Computed values

According to PBE+D3+SOC, a sheet of TlGaSeTe (P63mc) (2 layers) has a work function of 4.7 eV.

At the GGA-PBEsol level, the (001) surface of rock-salt RbBr (Fm-3m) (10.2 Å film) shows a surface energy of 0.1 J/m².

According to r²SCAN, the (110) VMoNi₄ surface (C2/m) (9.8-Å-thick slab) has a work function of 4.5 eV.

At the r²SCAN level, the (100) NiPb₃P₄ surface (I-42m) (11.9-Å-thick slab) shows a work function of 4.3 eV.

At the GGA-PBEsol level, FeSe (P6₃/mmc) shows a net moment of 0.9 μB per atom.

According to GGA-PBEsol, the (100) Hf₅ZrN₆ surface (C2/m) (20.3-Å-thick slab) has a density of states within about 0.2 eV of the Fermi level of 0.314 states/eV per atom.

According to LDA, the (100) ordered MgS₀.₈Te₀.₂ surface (I-4m2) (6.2-Å-thick slab) has a calculated smallest direct gap of 1.849 eV.

At the GGA-PBE level, a Se dopant on a P site (site 2 of 2) in ordered AlP₀.₇₅As₀.₂₅ (P-4m2) (1-in-12 doping, with +1.5% equibiaxial strain parallel to (001)) shows a calculated widest gap near the Fermi level of 1.365 eV and a calculated gap between filled and empty levels of 0.000 eV.